DFT results

tetragonal PtRuW2 (100) [#139], thickness t = 7.8 Å | BEEF-vdW | E_vac − EF: 4.93 eV
CuMo7N8 [P3m1], close pair | HSE06 hybrid DFT | electronic density of states near the Fermi level (within about 0.4 eV): 0.258 states/eV per atom
tetragonal In6NiCuPd4 [#139] | HSEsol | electronic density of states near the Fermi level (within about 0.4 eV): 0.222 states/eV per atom | mixing enthalpy with respect to P4/mmm Pd2CuIn3 and P4/mmm Pd2NiIn3: -0.806 meV atom⁻¹
rhombohedral InSbSnS (11-20) [#160], thickness t = 7.1 Å | HISS+SOC (remark: doubtful: it includes the strain energy of another functional's geometry) | surface energy per unit area: 0.24 J/m2
orthorhombic Al3Ni5 [#65], substitutional Pd on the Ni site (next to 6 Al and 6 Ni), 1 out of 20 | HSE06 hybrid DFT | electronic density of states near the Fermi level (within about 0.4 eV): 0.293 states/eV per atom
MgCdZn2O4 [I-4], P substituting for O, 1 in 16 | r2SCAN meta-GGA | unit cell dimension a: 4.726 angstrom | lattice constant c: 9.490 angstrom | average of the 4 shortest interatomic distances from the doping site: 2.338 angstrom | volume change per atom: 3.586 %
tetragonal Ru2CsAs2 [#139], neutral Ru-on-As antisite, 25-atom cell, chemical potentials of the pure elements | DFT (PBEsol) | formation energy E_f: 4.30 eV
trigonal Nb2Na2Se3S [#156], neutral S interstitial, 32-atom cell, chemical potentials of the pure elements | r2SCAN+D3(BJ)-ATM | formation energy E_f: 1.82 eV
Cu3Au-type Cu3Pt, substitutional Zr on the Pt site, 1 out of 8 | r2SCAN meta-GGA | electronic density of states near the Fermi level (within about 0.4 eV): 0.400 states/eV per atom
monoclinic InSc5Y2N8 [#12] | optB88-vdW | calculated widest gap in the density of states around EF: 0.443 eV | calculated gap between the highest occupied and lowest unoccupied levels: 0.443 eV
monoclinic WOBr2I2 [#12] | vdW-DF-cx | E_form: -1.29 eV/atom
α-ReCsO4 (001) [#141], thickness t = 14.7 Å | HSE06@PBE | ionization potential (IP): 8.52 eV